Computed values

Task: estimate the HSE06 hybrid DFT result for BeP2 [C2/c].
Answer: lattice contribution to the thermal conductivity at 300 K, maximum over all directions (Boltzmann transport, HSE06) 100.28 W m⁻¹ K⁻¹